Computed values

formula & space group & system & functional & result \\
\hline
ordered YSc$_{0.5}$In$_{0.5}$N$_{2}$ & #139 & - & DFT-PBE & lattice constant a 4.768 Å; lattice constant c 9.589 Å; density 5.997 g/cm³; mean distance to the nearest neighbour 2.331 Å; shortest distance from In to its first shell of neighbours 2.384 Å; longest distance from In to its first shell of neighbours 2.555 Å \\
Cr$_{9}$FeSi$_{6}$ (chromium iron silicide) & #87 & - & DFT-PBE & lattice constant a 5.968 Å; lattice constant c 10.90 Å \\
LuLa$_{6}$Ni$_{3}$ intermetallic & #186 & - & DFT-PBE & lattice constant a 10.03 Å; lattice constant c 6.357 Å \\
PbGeO$_{2}$ & #8 & - & rev-vdW-DF2 & lattice constant a 4.978 Å; lattice constant b 4.862 Å; lattice constant c 11.60 Å; density 7.381 g/cm³; mean distance to the nearest neighbour 2.000 Å; β of the conventional cell 92.28 ° \\
ordered GaSe$_{0.75}$S$_{0.25}$ & #156 & - & PBE+D3(BJ) & lattice constant a 3.740 Å; lattice constant c 15.76 Å; density 4.768 g/cm³; mean distance to the nearest neighbour 2.445 Å \\
PtNi3Si4 & Pm & -2.4% biaxial strain in the (001) plane & DFT-PBEsol & lattice constant a 5.104 Å; lattice constant b 3.327 Å; lattice constant c 11.63 Å; density 8.131 g/cm³; mean distance to the nearest neighbour 2.292 Å; shortest distance from Ni to its first shell of neighbours 2.209 Å \\
ScGa$_{2}$AlO$_{6}$ (scandium gallium aluminum oxide) & #146 & -1% uniaxial strain along [11-20] & DFT-PBE & lattice constant a 5.098 Å; lattice constant c 13.61 Å; density 5.037 g/cm³; mean distance to the nearest neighbour 1.935 Å; shortest distance from O to its first shell of neighbours 1.896 Å; longest distance from O to its first shell of neighbours 2.213 Å \\
NbWO$_{4}$ (niobium tungsten oxide) & #31 & - & DFT-r2SCAN & lattice constant a 2.779 Å; lattice constant b 9.946 Å; lattice constant c 4.965 Å; density 8.246 g/cm³; mean distance to the nearest neighbour 1.985 Å; shortest distance from O to its first shell of neighbours 1.962 Å \\